Computed values

When a pair made of a nitrogen monovacancy and an indium-on-gallium substitution in GaN (gallium(III) nitride) (charge +1, atom: Ga with 3 N at 1.92 to 1.93 Å, 2.0 Å from the defect) is calculated with PBEsol ΔSCF on r2SCAN geometries (remark: such values missed their lab check, which had only other elements), the core-level Ga 2p binding-energy shift (relative to the perfect crystal) is 0.72 eV.

When a Ga atom (neighbours O at 1.84, 1.85 and 1.85 Å; H at 1.54 Å; nearest metal Zn at 2.90 Å; 1.54 Å from the defect) at an O vacancy holding one H (charge -1; as H on metal; the missing O was bonded to 1 In and 2 Ga; nearest metals Ga at 1.5 Å, In at 1.6 Å, Ga at 2.3 Å, Ga at 3.3 Å and Zn at 3.6 Å) in amorphous mixed oxide of indium, gallium and zinc in the atomic proportions 1:4:1 is calculated with HSE06 ΔSCF on r2SCAN geometries (remark: not checked against measurements; a learned potential made the glass; metals trap two of the electrons, and in HSE06 such forms are almost never as stable as charge +1; without the cell's charged background, about 0.2 eV higher per unit of positive charge), the core-level Ga 2p binding-energy shift (relative to its element's mean in the defect-free film) is -0.37 eV.

When a gallium–arsenic divacancy in GaAs (gallium(III) arsenide) (charge -2, atom: Ga with 3 As at 2.51 to 2.63 Å and 1 Ga at 2.92 Å, 2.0 Å from the defect) is calculated with HSE06 ΔSCF on r2SCAN geometries (remark: such values missed their lab check, which had only other elements; one k-point can split like atoms by about 0.3 eV), the core-level Ga 2p binding-energy shift (relative to the perfect crystal) is -0.51 eV.

When a Ga atom (neighbours O at 1.83, 1.94, 1.95, 1.98 and 2.01 Å; nearest metal Zn at 3.07 Å) in amorphous mixed oxide of indium, gallium and zinc in the atomic proportions 4:2:3 (sample 5, generated by quenching, no defect introduced) is calculated with LAK ΔSCF on r2SCAN geometries (remark: not checked against measurements; a learned potential made the glass), the core-level Ga 2p binding-energy shift (relative to its element's mean in the defect-free film) is 0.32 eV.

When a Ga atom (with a share of the trapped electrons; neighbours O at 1.86, 1.90 and 1.97 Å; nearest metal In at 2.72 Å; 3.58 Å from the defect) at interstitial H (charge -1; as a hydroxyl; nearest metals Ga at 2.6 Å, Ga at 2.6 Å, Zn at 3.1 Å, Zn at 3.1 Å and Zn at 3.2 Å) in a-InGaZnO4 model prepared by cooling at 3 K/ps is calculated with HSE06 ΔSCF on r2SCAN geometries (remark: not checked against measurements; a learned potential made the glass; metals trap two of the electrons, and in HSE06 such forms are almost never as stable as charge +1; includes a lasting rearrangement of the glass; without the cell's charged background, about 0.2 eV higher per unit of positive charge), the core-level Ga 2p binding-energy shift (relative to its element's mean in the defect-free film) is -0.22 eV.

When a Ga atom (neighbours O at 1.81, 1.82, 1.86 and 2.00 Å; nearest metal Ga at 3.14 Å; 2.42 Å from the defect) at interstitial H (charge +1; as a hydroxyl; nearest metals Ga at 2.4 Å, Zn at 2.8 Å, In at 2.8 Å, In at 3.4 Å and In at 3.5 Å) in amorphous In-Ga-Zn oxide (In:Ga:Zn = 2:3:1) is calculated with LAK ΔSCF on r2SCAN geometries (remark: not checked against measurements; a learned potential made the glass; without the cell's charged background, about 0.2 eV higher per unit of positive charge), the core-level Ga 2p binding-energy shift (relative to its element's mean in the defect-free film) is 0.48 eV.

When a Ga atom (neighbours O at 1.81, 1.86, 1.89, 2.06 and 2.13 Å; nearest metal Ga at 2.78 Å; 2.4 Å from the defect) at interstitial H (charge +1; as a hydroxyl; nearest metals Ga at 2.4 Å, Ga at 2.4 Å, Ga at 2.9 Å, Ga at 3.1 Å and Ga at 3.7 Å) in a-GaZnO (Ga:Zn = 1:1) is calculated with LAK ΔSCF on r2SCAN geometries (remark: not checked against measurements; a learned potential made the glass; without the cell's charged background, about 0.2 eV higher per unit of positive charge), the core-level Ga 2p binding-energy shift (relative to its element's mean in the defect-free film) is 0.15 eV.

When a Ga atom (with a share of the trapped electrons; neighbours O at 1.83, 1.89 and 1.95 Å; nearest metal In at 2.63 Å; 2.14 Å from the defect) at an O vacancy holding one H (charge -1; as H on metal; the missing O was bonded to 2 In, 1 Ga and 1 Zn; nearest metals In at 2.1 Å, Zn at 2.1 Å, Ga at 2.1 Å, In at 2.2 Å and Zn at 3.3 Å) in amorphous mixed oxide of indium, gallium and zinc in the atomic proportions 2:1:3 is calculated with LAK ΔSCF on r2SCAN geometries (remark: not checked against measurements; a learned potential made the glass; metals trap two of the electrons, and in HSE06 such forms are almost never as stable as charge +1; includes a lasting rearrangement of the glass; without the cell's charged background, about 0.2 eV higher per unit of positive charge), the core-level Ga 2p binding-energy shift (relative to its element's mean in the defect-free film) is -0.29 eV.